DFT results

## CaGdIn2Pd4 (space group P-6m2, hexagonal)
r²SCAN results
EFG tensor eigenvalue V_zz for Ca: -2.09 ×10²¹ V/m²
EFG asymmetry parameter η at the Ca site: 0.00
modulus of the calcium nuclear quadrupole coupling e²Qq/h: 2.07 MHz
highest nuclear quadrupole resonance frequency of calcium: 0.443 MHz
EFG tensor eigenvalue V_zz for Gd: -9.09 ×10²¹ V/m²
EFG asymmetry parameter η at the Gd site: 0.02

## La8Sb3AsTe4 (space group R-3m)
r2SCAN+rVV10 results
EFG tensor eigenvalue V_zz for Sb: 1.47 ×10²¹ V/m²
EFG asymmetry parameter η at the Sb site: 0.13
modulus of the antimony nuclear quadrupole coupling e²Qq/h: 19.2 MHz
highest nuclear quadrupole resonance frequency of antimony: 5.75 MHz
EFG tensor eigenvalue V_zz for As: 1.01 ×10²¹ V/m²
EFG asymmetry parameter η at the As site: 0.00

## Y3Ir2PtSn3 (space group P-62m)
r²SCAN results
EFG tensor eigenvalue V_zz for Y: 4.18 ×10²¹ V/m²
EFG asymmetry parameter η at the Y site: 0.59
EFG tensor eigenvalue V_zz for Sn: -10.4 ×10²¹ V/m²
EFG asymmetry parameter η at the Sn site: 0.12

## La2MnNi3P4 (space group P-4m2, tetragonal)
r²SCAN results
EFG tensor eigenvalue V_zz for La: -0.52 ×10²¹ V/m²
EFG asymmetry parameter η at the La site: 0.98
modulus of the lanthanum nuclear quadrupole coupling e²Qq/h: 2.61 MHz
highest nuclear quadrupole resonance frequency of lanthanum: 0.501 MHz
EFG tensor eigenvalue V_zz for Mn: 0.73 ×10²¹ V/m²
EFG asymmetry parameter η at the Mn site: 0.00

## Cu4Ge2Sc2Si2Y (space group Immm, orthorhombic)
r²SCAN results
EFG tensor eigenvalue V_zz for Cu: -1.22 ×10²¹ V/m²
EFG asymmetry parameter η at the Cu site: 0.56
modulus of the copper nuclear quadrupole coupling e²Qq/h: 6.47 MHz
highest nuclear quadrupole resonance frequency of copper: 3.40 MHz
EFG tensor eigenvalue V_zz for Ge: 5.91 ×10²¹ V/m²
EFG asymmetry parameter η at the Ge site: 0.90

## ilmenite MgO3Sn
r²SCAN results
EFG tensor eigenvalue V_zz for Mg: 0.63 ×10²¹ V/m²
EFG asymmetry parameter η at the Mg site: 0.00
modulus of the magnesium nuclear quadrupole coupling e²Qq/h: 3.04 MHz
highest nuclear quadrupole resonance frequency of magnesium: 0.911 MHz
EFG tensor eigenvalue V_zz for Sn: 4.50 ×10²¹ V/m²
EFG asymmetry parameter η at the Sn site: 0.00

## AlPd5V (space group P4/mmm, tetragonal)
r²SCAN results
EFG tensor eigenvalue V_zz for V: -0.83 ×10²¹ V/m²
EFG asymmetry parameter η at the V site: 0.00
modulus of the vanadium nuclear quadrupole coupling e²Qq/h: 1.05 MHz
highest nuclear quadrupole resonance frequency of vanadium: 0.225 MHz
EFG tensor eigenvalue V_zz for Al: -0.54 ×10²¹ V/m²
EFG asymmetry parameter η at the Al site: 0.00

## AgYZr (space group Cmcm, orthorhombic)
r²SCAN results
EFG tensor eigenvalue V_zz for Ag: 1.88 ×10²¹ V/m²
EFG asymmetry parameter η at the Ag site: 0.65

## Al5Ba5P (space group P-6m2, hexagonal)
r²SCAN results
EFG tensor eigenvalue V_zz for P: -1.72 ×10²¹ V/m²
EFG asymmetry parameter η at the P site: 0.00

## MgCu4In (space group F-43m)
r²SCAN results
EFG tensor eigenvalue V_zz for Mg: 0.00 ×10²¹ V/m²
EFG tensor eigenvalue V_zz for Cu: -6.40 ×10²¹ V/m²
EFG asymmetry parameter η at the Cu site: 0.00
modulus of the copper nuclear quadrupole coupling e²Qq/h: 34.0 MHz
highest nuclear quadrupole resonance frequency of copper: 17.0 MHz
EFG tensor eigenvalue V_zz for In: 0.00 ×10²¹ V/m²

## CoPdSn4 (space group P4/mmm, tetragonal)
r²SCAN results
EFG tensor eigenvalue V_zz for Co: -0.65 ×10²¹ V/m²
EFG asymmetry parameter η at the Co site: 0.00
modulus of the cobalt nuclear quadrupole coupling e²Qq/h: 6.63 MHz
highest nuclear quadrupole resonance frequency of cobalt: 1.42 MHz
EFG tensor eigenvalue V_zz for Sn: -6.24 ×10²¹ V/m²
EFG asymmetry parameter η at the Sn site: 0.96

## CrFeNi2 (space group P4/mmm, tetragonal)
r²SCAN results
EFG tensor eigenvalue V_zz for Cr: -1.85 ×10²¹ V/m²
EFG asymmetry parameter η at the Cr site: 0.00
modulus of the chromium nuclear quadrupole coupling e²Qq/h: 6.71 MHz
highest nuclear quadrupole resonance frequency of chromium: 3.35 MHz
EFG tensor eigenvalue V_zz for Fe: 3.51 ×10²¹ V/m²
EFG asymmetry parameter η at the Fe site: 0.00